Computed values

Calculations on Rh on C's site in WC (space group P-6m2) (rich limits set by the pure elements or spontaneous vacancies, ignoring other compounds) with PBEsol on r2SCAN geometries (remark: not checked against measurements) yield a solution energy (W-rich, Rh from bulk Rh) of 7.08 eV and a solution energy (C-rich, Rh from bulk Rh) of 7.57 eV.

With r2SCAN+rVV10 on rescaled r2SCAN geometries, we obtain for one B atom captured by the Al monovacancy in Ru$_{2}$Al$_{3}$ (space group I4/mmm) (Al vacancy plus B, lowest of the inequivalent sites, 4 Ru and 1 Al around it, vacancy formation energy included, B from α-rhombohedral B, removed Al relative to pure Al) (remark: not checked against measurements) a solution energy (without zero-point energy) of 1.37 eV.

With RPBE on r2SCAN geometries, we obtain for a tin dopant on a silicon site (Sn$_\text{Si}$) in ruthenium monosilicide (space group Pm-3m) (remark: not checked against measurements) a solution energy (against bulk Sn and bulk Si) of 2.24 eV.

Calculations on an Mn-atom interstitial in amorphous SiCN:H film material with hydrogen concentration of 39 at.% (net charge 0, mean of per-cell minimum-energy sites) with r2SCAN (remark: not checked against measurements; the glass is a bond-switching model; the glass settled further in some cells) yield a solution energy (against bulk Mn) of 1.00 eV and a solution energy (against a free Mn atom) of -2.22 eV.

With optB86b-vdW on r2SCAN geometries, we obtain for a chromium dopant on a titanium site (Cr$_\text{Ti}$) in titanium(IV) carbide (space group Fm-3m) (remark: not checked against measurements) a solution energy (against bulk Cr and bulk Ti) of 2.15 eV.

Calculations on a rhenium dopant on an aluminum site (Re$_\text{Al}$) in platinum dialuminide (space group Fm-3m) with RPBE on r2SCAN geometries (remark: not checked against measurements) yield a solution energy (against bulk Re and bulk Al) of 2.71 eV.

With optB86b-vdW on r2SCAN geometries, we obtain for a tantalum interstitial defect (Ta$_\text{i}$) in TiAlN$_{2}$ (space group I4$_{1}$/amd) (alloy with an ordered atomic arrangement) (remark: not checked against measurements; it pushes an atom of Al off its site) a solution energy (against bulk Ta) of 8.32 eV.

Calculations on S trapped at a vacancy of Mo in MoN (space group Pnma) (S next to 5 Mo and 4 N, host N displaced off the lattice sites, including the vacancy's formation, S taken from H2S with release of H2, removed Mo referred to the pure element) with RPBE on rescaled r2SCAN geometries (remark: not checked against measurements; the defect's cell may have distorted, which slightly raises its energy) yield a solution energy (without zero-point energy) of 3.76 eV and a solution energy (with zero-point energy from r2SCAN) of 3.70 eV.

With HSE06 on r2SCAN geometries, we obtain for an extra W atom in amorphous HfO2 (charge +4, Fermi level at mid-gap, mean over cells' lowest sites) (remark: not checked against measurements; a learned potential made the glass; an electronic state is unsure) a solution energy (against a free W atom) of -6.83 eV.

With r2SCAN, we obtain for a zirconium dopant on a silicon site (Zr$_\text{Si}$) in iridium monosilicide (space group Pnma) (element-rich limits at μ$_{i}$ = μ$_{i}$(pure element) or where a vacancy formation energy reaches zero, other compounds neglected) (remark: not checked against measurements) a solution energy (Ir-rich, Zr from bulk Zr) of -0.65 eV and a solution energy (Si-rich, Zr from bulk Zr) of 0.81 eV.

Calculations on one triplet O2 molecule in amorphous TiSi$_{2}$O$_{6}$ network (most favorable site in one cell, center to nearest glass atom 3.11 Å before insertion, shortest contact after insertion 3.11 Å for O–O) with r2SCAN+rVV10 (remark: not checked against measurements; a learned potential made the glass; the search can miss sites where the gas takes an electron or reacts) yield a solution energy (from the free gas, negative if bound) of -0.34 eV and a zero-point correction to the solution energy of 0.02 eV.

With r2SCAN, we obtain for a cadmium dopant on a nitrogen site (Cd$_\text{N}$) in tantalum heminitride (space group P-31m) (most favorable crystallographically distinct site, rich conditions limited only by the pure elements or spontaneous vacancies, no other intermetallics or compounds included) (remark: not checked against measurements) a solution energy (Ta-rich, Cd from bulk Cd) of 7.30 eV and a solution energy (N-rich, Cd from bulk Cd) of 10.39 eV.

Calculations on Au on N's site in TaN (space group P-62m) with r2SCAN (remark: not checked against measurements; may not be converged with the cell's size) yield a solution energy (against bulk Au and N2) of 9.82 eV.

Calculations on a platinum dopant on an aluminum site (Pt$_\text{Al}$) in Ti$_{2}$AlC (space group P6$_{3}$/mmc) with PBEsol on r2SCAN geometries (remark: not checked against measurements) yield a solution energy (against bulk Pt and bulk Al) of -0.13 eV.

With PBEsol on rescaled r2SCAN geometries, we obtain for He at a vacancy trap site in elemental tantalum (space group Im-3m) (14-fold Ta-coordinated He, vacancy E$_{f}$ included, He chemical potential set by He gas) (remark: not checked against measurements) a solution energy (without zero-point energy) of 4.92 eV and a solution energy (with zero-point energy from r2SCAN) of 4.96 eV.

With r2SCAN, we obtain for an Ti-atom interstitial in amorphous SiCN:H film material with hydrogen concentration of 21 at.% (net charge +4, Fermi energy at midgap, cell average over ground-state sites) (remark: not checked against measurements; the glass is a bond-switching model; the guest binds to a flaw of the glass in some cells; the glass settled further in some cells) a solution energy (against bulk Ti) of 3.52 eV and a solution energy (against a free Ti atom) of -1.12 eV.